With r2SCAN molecular dynamics, we obtain for the recoil ejection of SiCl3 from the surface of HCl-modified H:Si₀.₅Ge₀.₅(100)-(2×1) (3.3 added HCl/nm², originally one H per dimer atom) (COM kick to SiCl₃ along the outward normal, E_recoil = 4.139 eV, 1 Si-Ge bond to slab, group's Si at depth 1.19 Å from topmost atom, A_cell = 1.22 nm², T = 0 K, one run) a net potential-energy increase ΔEp after 22.79 fs of 0.57 eV, a net potential-energy increase ΔEp after 46.99 fs of 1.35 eV, a net potential-energy increase ΔEp after 75.59 fs of 2.13 eV, a net potential-energy increase ΔEp after 112.99 fs of 2.81 eV and a net potential-energy increase ΔEp after 170.19 fs of 3.53 eV. Calculations on an Ru atom dissolved interstitially in amorphous Zn₂SiO₄ (charge state q = -1, lowest-energy site per supercell, averaged over supercells) with r2SCAN (remark: this method missed its lab check; a learned potential made the glass; charge or spin leaves the guest in some cells) yield a shortest Ru–X distance (X = any atom) of 1.99 Å. Calculations on HCl adsorbate on OCH₃-modified α-cristobalite SiO₂(101) (OCH₃: 4.9 nm⁻²) (adsorbed without dissociation, 0.61/nm²) with r2SCAN+rVV10 yield a shortest donor-H-to-acceptor distance in Cl-H···O hydrogen bonds from the adsorbate of 1.72 Å and a largest change in Cl–H bond distance upon adsorption of 0.043 Å. With rev-vdW-DF2, we obtain for (benzene)(1,3-cyclohexadiene)ruthenium adsorbed on bare Cu(111) (adsorbed without dissociation, 1.14/nm²) (remark: the same calculation in r2SCAN+rVV10 missed its lab check) an adsorption energy (negative if bound) of -0.70 eV. With ωB97M-V//ωB97X-D3(BJ), we obtain for the fragmentation of gas-phase RuBr(CO)₂⁺ to CO⁺ and neutral RuBr(CO) (remark: not checked against measurements; a ground state's spin is unsure) an energy change on dissociation at 0 K of 7.61 eV. Calculations on aqueous-phase scission of the tin–oxygen bond in Sn(OH)₃-OSn(OH)₃ (a molecular model for SnO₂) by the F⁻ ion (microsolvated by 2 extra waters, 1 mol/L etchant, metal binds the entering ligand first) with ωB97M-V/C-PCM//B3LYP-D4 (remark: this method missed its lab check; the change with temperature is unreliable; the metal has fewer neighbors than in many solids, so may react far more easily than its film; the metal may hold too few waters; ωB97M-V's barriers on metals are below measured ones; forms with a further bridge, which can be much lower, were left out) yield a common logarithm of the transition-state theory (TST) rate per bond per second in 1 molar etchant at 80 °C of 5.5. With RPBE//r2SCAN+rVV10, we obtain for the etch step *NbCl + *Cl → NbCl2(g) (the Nb is an adatom, and takes Cl from the terrace) on Nb(110) with 3.3 Cl/nm² on the terrace (1.23 nm² supercell) (remark: not checked against measurements; the open-shell product is less sure) a product desorption energy of 3.41 eV and an E_des of the product from its lowest-energy adsorbed state found of 3.67 eV. Calculations on an isolated pair of neutral Ar and Tc atoms (lowest electronic state found, spin-unrestricted) with scalar-relativistic CCSD(T) (remark: unlike r2SCAN's) yield a net number of unpaired electrons at 0.35 Å of 1, a net number of unpaired electrons at 0.4 Å of 1 and a net number of unpaired electrons at 1.2 Å of 1. Calculations on a vacancy of Se beside a vacancy of Se across the layer in free-standing monolayer 1T-HfSe2 with r2SCAN+rVV10 with spin–orbit coupling (remark: a shallow level, mostly set by the cell's size; depends on the cell's size; such values missed their lab check) yield an E(+2/+1) - E_VBM of 0.30 eV, an E_CBM - E(+2/+1) of 0.48 eV, a defect level ε(+2/+1) with respect to the vacuum level of -5.41 eV, an E(+1/0) - E_VBM of 0.61 eV, a donor ionization energy (+1/0) of 0.17 eV and a defect level ε(+1/0) with respect to the vacuum level of -5.11 eV. With rev-vdW-DF2, we obtain for the reaction P2* → 2 P* on Ir(111) (remark: not checked against measurements) a ΔEr (each adsorbed species calculated separately) of -1.22 eV. With r2SCAN+rVV10, we obtain for initially bare Si(100), with buckled dimers (p(2×2)), after adsorbing 3.4 H per nm² (1.18 nm² cell) a mean QTAIM (Bader) atomic charge of added H bonded to 1 Si of -0.67 e and a mean H-Si bond length for added H bonded to 1 Si of 1.492 Å. With RPBE, we obtain for V_O near the interface of orthorhombic Hf₀.₅Zr₀.₅O₂ with its (100) face on amorphous SiO₂ (5.0 Å into the amorphous SiO2 from interface 1, total charge 0, reaction: Si-Si + H2O → Si-OH + H-Si) (remark: one path at one site in one model; may include a change elsewhere in the stack; the products have a lower arrangement; the start differs between HSE06 and r2SCAN; not checked against measurements) a reaction energy ΔEr (EFS − EIS) of -1.04 eV. With r2SCAN, we obtain for an O atom (bonded to 1 In and 3 Zn; 3.35 Å from the defect) at interstitial H (charge -1; as a hydroxyl; nearest metals Zn at 2.3 Å, Zn at 2.3 Å, Zn at 2.4 Å, Zn at 2.5 Å and Zn at 2.7 Å) in amorphous indium zinc oxide with an atomic In:Zn ratio of 1:3 (remark: such values missed their lab check; a learned potential made the glass; it may ionize in a larger cell; metals trap two of the electrons, and in HSE06 such forms are almost never as stable as charge +1; includes a lasting rearrangement of the glass) a ¹⁷O quadrupolar coupling constant C_Q of 2.02 MHz and an asymmetry parameter of the nuclear quadrupole interaction of 0.46. Calculations on a defect pair of Se-site O and a missing W atom in 2H-tungsten(IV) selenide (2H polytype, at the measured lattice, charge 0, Cs symmetry, local vibrational mode: the 2nd highest of 4, an asymmetric W-O-W stretch) with PBEsol (remark: the ground state's spin is unsure) yield a harmonic vibrational frequency of 451 cm-1. Calculations on the reaction P=O + H2O → P(OH)-OH of one molecule with one P=O bond in borophosphosilicate glass (Si₂₈B₆P₄O₇₅, B:P:Si = 3:2:14) (at the bond giving the lowest saddle point located) with r2SCAN+rVV10 (remark: barely checked against measurements; the glass is a bond-switching model; probably about 0.2 eV too low, to judge by coupled cluster on molecules; a higher saddle may lie on the way) yield a transition-state energy above the molecule's lowest state beside the bond of 0.55 eV. With r2SCAN+rVV10, we obtain for the reaction Hf(Me2amd)* + 3 Cl* → Hf vacancy + HfCl3(Me2amd)(g) (Me2amd = N,N'-dimethylacetamidinate) at a top Hf atom (originally bonded to 4 O and 3 Cl) on chlorine-terminated m-HfO₂(1̄11) with a Cl surface density of 9.2 nm⁻² (1.31 nm² supercell) (remark: not checked against measurements; includes the strain of a crowded layer; may include a rearrangement of the surface) a desorption energy of the volatile etch product of 2.23 eV. Calculations on the reaction HF(g) → F(surface) + 1/2 H2(g) on initially bare Al(110), after adsorbing 1.1 F per nm² (0.90 nm² cell) with RPBE//r2SCAN+rVV10 (remark: r2SCAN+rVV10 missed its lab check) yield a coverage-averaged reaction energy, 0 → this coverage of -1.46 eV. With HSE06, we obtain for a regular C-C bond with added H near the interface of SiO2 on the polar faces of 4H-SiC (model 4) (1.1 Å into the 4H-SiC from interface 1, the Si face, (0001), of 4H-SiC against SiO2) (remark: one site in one model; the defect moves or rebonds away from this site; not checked against measurements) a binding energy (positive if bound) relative to interstitial H 7.2 Å into the 4H-SiC (Fermi level at the CBM of 4H-SiC) of 1.09 eV. Calculations on N on O's site next to Si on In's site in bixbyite In2O3 (space group Ia-3) (charge +3, spin 1/2, on the In site with 6 O at a mean 2.19 Å, about C1 symmetry, nucleus: O with 1 Si at 1.82 Å and 3 In at 2.20 to 2.33 Å, 2.7 Å from the atom with the most spin) with r2SCAN on HSE06 geometries (remark: in a test radical the isotropic part was over 25% off the all-electron value) yield an isotropic ¹⁷O hyperfine constant A_iso of -12.6 MHz and an A_dip(¹⁷O) (A∥ = A_iso + 2A_dip) of -5.02 MHz. Calculations on a freestanding 1.19-nm-thick (111)-oriented thin film of wolfram (space group Im3̄m) (13-monolayer film, J ∥ [101̄], 300 K) with PBEsol on rescaled r2SCAN geometries (remark: not checked against measurements) yield a ballistic Landauer conductance per width of 7.18 G₀/nm, a G_ballistic/A of 0.470 ×10¹⁵ S/m², a ballistic conductance per area normalized to the bulk value of 0.518 and a (σ/τ)/(σ/τ)_bulk at equal constant τ of 0.230. With rev-vdW-DF2 on r2SCAN+rVV10 geometries, we obtain for one Pt adatom on unsupported graphene with a four-atom hole (a C and its three first neighbours) whose 6 dangling bonds are each passivated by one H (remark: the same calculation in r2SCAN+rVV10 missed its lab check) an E_bind at the most favourable binding site, free-atom reference, positive when bound of 3.50 eV and an energy relative to an adatom on the pristine sheet at its deepest site of -1.64 eV. Calculations on a surface Ga atom (bonded to 5 O; 4.4 Å below the adsorbate-free surface's top heavy atom) beside intact adsorbed Si2Cl6 on InGaZnO₄ (amorphous, 6.9 surface OH per nm²) (coverage = 0.86/nm2) with HSE06 ΔSCF on r2SCAN+rVV10 geometries (remark: its lab check passed, but had no case like this; one small patch, and a learned potential made the glass; the surface is metastable, as it has a lower form; its calibration, in a metal, may not carry over; at best metastable, as a reacted form is lower; a bond of the surface opens) yield a binding energy Eb of the gallium 2p3/2 level with respect to the vacuum level of the surface without adsorbates (calibrated to one measured line) of 1121.81 eV. Calculations on the aqueous cleavage of the Si-O bond of Si(OSiH3)(OH)F-OSiH3 (a cluster model of SiO2) by HF2⁻ (3 further explicit waters, etchant at 1 mol/L, associative path) with DLPNO-CCSD(T)/CBS//B3LYP-D4 plus ωB97M-V/SMD solvation (remark: this method missed its lab check) yield a ΔG‡(25 °C, largest rise from reactants or any earlier minimum) of 49.3 kJ/mol and a common logarithm of the transition-state theory (TST) rate per bond per second in 1 molar etchant at 25 °C of 4.1. With ωB97M-V/SMD//B3LYP-D4 with 12 explicit outer waters, we obtain for aqueous [Ni(C2H4O7P2)(H2O)4]²⁻ (octahedral, triplet, ligand bound by 2 phosphoryl O, protonated at alcohol O; ligand, in any protonation state: 1-hydroxyethane-1,1-diphosphonate) a total intrinsic atomic orbital (IAO) charge on the outer waters of -0.53 e. With r2SCAN+rVV10, we obtain for a free-standing (110) film of 8 cation layers cut from polar orthorhombic (Pca21) Hf0.5Zr0.5O2 (polar axis c, Hf and Zr in alternate planes, with 3 × (O added as a peroxide) on each face per 37 Å² cell) (remark: not checked against measurements) an effective CN in cation plane 1, counted from the surface of higher vacuum energy of 6.5, an effective CN in cation plane 2, counted from the surface of higher vacuum energy of 6.5, an effective CN in cation plane 3, counted from the surface of higher vacuum energy of 6.8, an effective CN in cation plane 4, counted from the surface of higher vacuum energy of 6.8, an effective CN in cation plane 5, counted from the surface of higher vacuum energy of 6.8 and an effective CN in cation plane 6, counted from the surface of higher vacuum energy of 6.8. With rev-vdW-DF2, we obtain for Co(cyclo[CCHCHCHCH])(CO)2 adsorbed on Si-terminated CoSi2(111) precovered with 1.3 Co(Cp) per nm² (supercell area of 1.49 nm²) a net atoms-in-molecules (AIM) charge of the adsorbate of -1.45 e, a change in work function due to adsorption of -0.03 eV and a highest harmonic wavenumber of the adsorbate of 3146 cm-1. Calculations on the conversion of adsorbed N₂H₄ and adsorbed bromine into adsorbed NH₂NH and adsorbed HBr on Mo(321) with optB88-vdW//rev-vdW-DF2 (remark: the same calculation in rev-vdW-DF2 missed its lab check; a lower path, on which other bonds change too, may exist) yield a reaction barrier referenced to the separately adsorbed reactants of 2.00 eV. With a collision-limit estimate on ωB97M-V//PBE0-D3(BJ), we obtain for the gas-phase reaction SnCl3Br → SnCl2Br + Cl (remark: not checked against measurements) a log10 of the upper limit to the high-pressure-limit rate constant (s⁻¹) at 200 °C of -20.6, a log10 of the upper limit to the high-pressure-limit rate constant (s⁻¹) at 300 °C of -14.0 and a log10 of the upper limit to the high-pressure-limit rate constant (s⁻¹) at 400 °C of -9.3. Calculations on chemical (antisite) disorder in trititanium aluminide (space group P6₃/mmc) (LRO parameter 0.00, ordered = 1, random = 0) with PBEsol yield a typical nearest-neighbor distance d(Al–Al) of 2.80 Å, a typical separation of Al from its nearest Ti neighbour of 2.78 Å and a typical nearest-neighbor distance d(Ti–Ti) of 2.78 Å. Calculations on the gas-phase dissociative ionization e⁻ + Si(OEt)3 → Si(OEt)2 + OEt⁺ (rearranged) + 2 e⁻ with B2GP-PLYP-D3(BJ)//ωB97X-D3(BJ) (remark: not checked against measurements) yield a 0 K thermochemical threshold energy of 9.14 eV. Calculations on Ru(CO)₅ (g) + 5 O₃ (g) = Ru (s) + 5 CO₂ (g) + 5 O₂ (g) with CCSD(T) with measured sublimation enthalpies yield a ΔH(298 K) of reaction of -20.10 eV. Calculations on aqueous [FeF3(OH)(H2O)2]⁻ (distorted octahedral, sextet) with ωB97M-V/SMD//B3LYP-D4 with no outer waters yield a lowest Fe–F Wiberg bond index of 0.33, a max Wiberg BO for Fe–F bonds of 0.36, a Wiberg bond order of the Fe–hydroxide bond of 0.50, a smallest Wiberg bond order among the Fe–OH2 bonds of 0.12 and a highest Wiberg bond index (WBI) between Fe and a coordinated water molecule of 0.13.